crystal, space group, system, functional, remark, result, experiment
alpha-PbO₂, #60, -, r²SCAN, -, enthalpy of formation -1.00 eV per atom, formation enthalpy = -265.95 kJ/mol (α (columbite type))
CrB-type YSi, #63, "indium replacing silicon (InSi), site fraction 1/16", r²SCAN, -, DOS near EF (about ±0.4 eV) 0.510 states/eV per atom, -
Ga₂Ni₂Sr, -, "(001)-oriented slab, film thickness ~9 Å, plane indexed on the ordered lattice, Au replacing the outermost Ni atoms", HSE06, -, computed energy gap 0.00 eV, -
(112̄0)-oriented TlLaSeTe surface, #160, slab thickness = 6.7 Å, HSE12s+SOC, -, ionization energy 4.51 eV, -
AgNCO, #11, "manganese replacing silver (MnAg), site fraction 1/8", HSE06+D3(BJ), -, computed largest gap near EF 2.102 eV; computed highest occupied to lowest unoccupied eigenvalue gap 1.775 eV; total spin moment ms of the cell 4 μ_B; largest local magnetic moment (spin contribution) 3.714 μ_B, -
(001)-oriented MoTi₂C₃ surface, #62, slab thickness = 13.7 Å, r²SCAN, -, surface energy 3.34 J m⁻², -
FeZn₅Mg₂Se₄Te₄, #156, intermediate defect pair, r²SCAN, "doubtful: the cells may differ in a second way, such as a distortion that only some of them made, so their differences needn't come from the stated change", E_int of the pair (< 0 for attraction) -0.089 eV, -
BiSn₂Ba₃O₉, #164, "neutral vacancy on the barium sublattice (VBa) (site 2 of 2), 30-site supercell, all Δμ = 0 relative to the elemental phases", HSE06, doubtful: it includes the strain energy of another functional's geometry, E_form 7.64 eV, -
(010)-oriented NiMo₂W₃ surface, #38, slab thickness = 9.7 Å, LDA, doubtful: it includes the strain energy of another functional's geometry, surface energy 3.64 J m⁻², -
NiPt₂Ti₃Ge₃, #156, -, GGA-PBEsol, without LO-TO splitting, highest-frequency Γ mode without LO–TO splitting 308 cm⁻¹, -
Fe3Sn, P63/mmc, -, GGA-PBEsol, -, enthalpy of formation 0.02 eV per atom, -
TiPt4S3Se7, P3m1, -, GFN1-xTB (tight binding), "doubtful: the average over energy may be far from the value at the Fermi level itself, and can even change the other way", DOS near EF (about ±0.4 eV) 0.532 states/eV per atom, -
(101̄0)-oriented Ga₃PdRh₂Sc₃ surface, #189, slab thickness = 18.6 Å, PET-OMat-S (machine-learned potential), -, surface energy 1.53 J m⁻², -
AlNi₄Fe₃, #12, "germanium replacing aluminum (GeAl), site fraction 1/4", r²SCAN, -, DOS near EF (about ±0.4 eV) 0.604 states/eV per atom; electron spin polarization in an energy window around EF -48.28 %; total spin moment ms of the cell 44.19 μ_B; largest local magnetic moment (spin contribution) 3.036 μ_B, -
Cd2Mn3O8, C2/m, "N substituting for O (site 1 of 3), 1 in 16", PBEsol+DMFT, not the ground state, largest screened d-shell local moment in the paramagnetic phase 2.962 μ_B; maximum short-time (τ = 0) d-shell moment 3.158 μ_B, -
LiYbCu2P2, P-3m1, "neutral P-on-Cu antisite, 24-atom cell, from the pure elements", BEEF-vdW, doubtful: it includes the strain energy of another functional's geometry, E_form 2.27 eV, -
CaCo2Si2N, I4/mmm, "O substituting for N, 1 in 5", GGA-PBEsol, -, DOS near EF (about ±0.4 eV) 0.481 states/eV per atom, -
(001)-oriented AgNa₂Cl₃ surface, #71, slab thickness = 11.7 Å, r²SCAN, -, surface energy 0.37 J m⁻², -
Al₃NiY₃Ge₂, #189, -, GAM, -, enthalpy of formation -0.53 eV per atom, -
(001)-oriented CdGeO₃ perovskite surface, -, slab thickness = 10.5 Å, HSE06, -, ionization energy 7.50 eV, -
VCr₄Te₈, #164, "bismuth replacing tellurium (Bi_{Te}) (3-fold site), site fraction 1/16", LDA, -, DOS near EF (about ±0.4 eV) 0.711 states/eV per atom; electron spin polarization in an energy window around EF 55.26 %; largest local magnetic moment (spin contribution) 3.112 μ_B, -
(112̄0)-oriented hcp Au surface, #194, slab thickness = 8.5 Å, BLYP, doubtful, DOS near EF (about ±0.2 eV) 0.219 states/eV per atom, -
Sb5Se8, F-43m, "(001) surface, 11.7 Å film", TM, doubtful: it includes the strain energy of another functional's geometry, surface energy 0.16 J m⁻², -
(110)-oriented Ni₄CoFe₂ surface, #139, slab thickness = 5.2 Å, r²SCAN, -, DOS near EF (about ±0.2 eV) 0.926 states/eV per atom; electron spin polarization in an energy window around EF -68.67 %; largest local magnetic moment (spin contribution) 3.269 μ_B, -